Computed values

We ran DD-r2SCAN on a vacancy of O next to a vacancy of Sc in cubic Sc2O3 in Ia-3 (in its lowest form at each charge) (remark: not checked against measurements) and found that its relaxation volume of the defect with charge -3, electron chemical potential at the VBM is 9.0 Å3, its ΔV_rel (q = -3, EF = EC) is 5.1 Å3, its lowest (most negative or least positive) strain derivative of the formation energy among defect orientations, (001) biaxial tension, charge state -3, Fermi level at the valence band maximum is -126 meV/%, its upper bound over defect orientations of the formation energy change per unit tensile biaxial strain in the (001) plane, charge -3, Fermi level at VBM is -111 meV/%, its lowest slope of formation energy vs. tensile strain among defect orientations, uniaxial stress along [110], charge -3, Fermi level at the valence band maximum is -83 meV/% and its maximum strain derivative of the defect formation energy over orientations, uniaxial tension along [110], charge state -3, Fermi level at the VBM is -10 meV/%.

When Pd at the Si position in 4H-SiC in P63mc, hexagonal (lowest formation energy configuration for each q) is calculated with HSE06 (remark: not checked against measurements), the defect relaxation volume for q = 0 is 6.2 Å3, the biaxial strain coefficient of the formation energy, (001) plane, tensile strain positive, charge state q = 0 is -127 meV/%, the minimum ∂E_form/∂ε over orientations, uniaxial tension along [100] with lateral relaxation, charge state 0 is -73 meV/% and the dE_f/dε for uniaxial stress ∥ [100] (ε > 0 in tension, q = 0, max. over orientations) is -4 meV/%.

When As at a substitutional site neighboring Mg at a substitutional site in diamond (C) (lowest formation energy configuration for each q) is calculated with r²SCAN, the relaxation volume of the defect with charge -1, electron chemical potential at the VBM is 20.2 Å3, the ΔV_rel (q = -1, EF = EC) is 19.3 Å3, the formation energy shift per percent of tensile biaxial (001) strain, q = -1, at EF = EV is -1013 meV/%, the lowest slope of formation energy vs. tensile strain among defect orientations, uniaxial stress along [110], charge -1, Fermi level at the valence band maximum is -608 meV/% and the maximum strain derivative of the defect formation energy over orientations, uniaxial tension along [110], charge state -1, Fermi level at the VBM is -391 meV/%.

We ran HSE06 on interstitial B in zinc-blende SiGe in F-43m (an ordered alloy, in the lowest form on its migration path) (remark: a rival form or path lies close; not checked against measurements) and found that its relaxation volume of the defect with charge +1, electron chemical potential at the VBM is 15.4 Å3 and its ΔV_rel (q = +1, EF = EC) is 12.6 Å3.

We ran HSE06 on an arsenic–indium divacancy in CuAu-I ordered InGaAs2 (ordered alloy, lowest-energy configuration for each charge state) (remark: not checked against measurements) and found that its relaxation volume of the defect with charge +1, electron chemical potential at the VBM is -4.4 Å3, its ΔV_rel (q = +1, EF = EC) is 12.2 Å3, its formation energy shift per percent of tensile biaxial (001) strain, q = +1, at EF = EV is 48 meV/%, its minimum strain derivative of the defect formation energy over orientations, uniaxial tension along [100] of the tetragonal cell, charge state +1, Fermi level at the VBM is 19 meV/% and its maximum strain derivative of the defect formation energy over orientations, uniaxial tension along [100] of the tetragonal cell, charge state +1, Fermi level at the VBM is 28 meV/%.

We ran HSE06 on Al at the Hf position neighboring N at the O position in ferroelectric orthorhombic HfO2 (lowest formation energy configuration for each q) (remark: not checked against measurements) and found that its relaxation volume of the defect with charge -1, electron chemical potential at the VBM is -0.8 Å3 and its ΔV_rel (q = -1, EF = EC) is -2.2 Å3.

We ran HSE06 on antisite As on the Al sublattice in zincblende AlAs (lowest formation energy configuration for each q) (remark: not checked against measurements) and found that its relaxation volume of the defect with charge +1, electron chemical potential at the VBM is 5.4 Å3, its ΔV_rel (q = +1, EF = EC) is 1.9 Å3, its formation energy shift per percent of tensile biaxial (001) strain, q = +1, at EF = EV is -27 meV/% and its strain sensitivity of the charged-state formation energy at the VBM, q = +1, uniaxial tensile stress along [110], signed per unit tensile strain is -13 meV/%.

When Ru on Ni's site in Ni in Fm-3m is calculated with RPBE (remark: this method missed its lab check), the defect relaxation volume is 3.8 Å3, the rate of change of formation energy with (111) in-plane biaxial tensile strain is -60 meV/% and the strain coefficient of the formation energy for uniaxial stress along [100], tension positive is -12 meV/%.

When Pt at the Ga position in β-Ga2O3 in C2/m, monoclinic (lowest formation energy configuration for each q) is calculated with r²SCAN (remark: not checked against measurements), the defect relaxation volume for q = 0 is 6.4 Å3.

We ran r²SCAN on an interstitial Cr atom in beta-Si3N4 in P63/m, hexagonal (in the lowest-lying minimum on its diffusion path) (remark: not checked against measurements) and found that its relaxation volume of the defect with charge +1, electron chemical potential at the VBM is 3.3 Å3 and its ΔV_rel (q = +1, EF = EC) is 5.6 Å3.

We ran HSE06 on F at the O position neighboring F at the O position in quartz (SiO2) in P3221, trigonal (lowest formation energy configuration for each q) (remark: not checked against measurements) and found that its defect relaxation volume for q = 0 is 9.4 Å3, its biaxial strain coefficient of the formation energy, (001) plane, tensile strain positive, charge state q = 0 is -18 meV/%, its minimum ∂E_form/∂ε over orientations, uniaxial tension along [100] with lateral relaxation, charge state 0 is -57 meV/% and its dE_f/dε for uniaxial stress ∥ [100] (ε > 0 in tension, q = 0, max. over orientations) is 21 meV/%.

When interstitial Ar in hexagonal La2O3 in P-3m1 (in the lowest form on its migration path) is calculated with HSE06 (remark: a rival form or path lies close; not checked against measurements), the defect relaxation volume for q = 0 is 14.0 Å3.

We ran r²SCAN on off-center substitutional Hf at the Cu site in Al2 Cu1 in I4/mcm, tetragonal (remark: a host atom left its site as it relaxed; may depend on the cell's size) and found that its Ω_rel (supercell size: 192 sites) is 19.8 Å3, its shortest defect–Cu distance is 2.60 angstrom and its off-center displacement of the Hf defect atom is 0.77 angstrom.

When Nb on Al's site at the coherent twin boundary on (111) in Al in Fm-3m is calculated with r2SCAN (VASP), the relaxation volume far from the fault is 2.5 Å3.

When Cd on Ga's site in wurtzite GaN in P63mc (in its lowest form at each charge) is calculated with HSE06 (remark: not checked against measurements), the defect relaxation volume for q = 0 is 8.7 Å3, the biaxial strain coefficient of the formation energy, (001) plane, tensile strain positive, charge state q = 0 is -142 meV/%, the minimum ∂E_form/∂ε over orientations, uniaxial tension along [100] with lateral relaxation, charge state 0 is -77 meV/% and the dE_f/dε for uniaxial stress ∥ [100] (ε > 0 in tension, q = 0, max. over orientations) is -34 meV/%.

We ran r²SCAN on the Zr vacancy in Hf1 O4 Zr1 in Pc, monoclinic (ordered alloy, lowest-energy configuration for each charge state) (remark: not checked against measurements) and found that its relaxation volume of the defect with charge -4, electron chemical potential at the VBM is 9.8 Å3, its ΔV_rel (q = -4, EF = EC) is 1.5 Å3, its formation energy shift per percent of tensile biaxial (001) strain, q = -4, at EF = EV is -102 meV/% and its strain sensitivity of the charged-state formation energy at the VBM, q = -4, uniaxial tensile stress along [100], signed per unit tensile strain is 49 meV/%.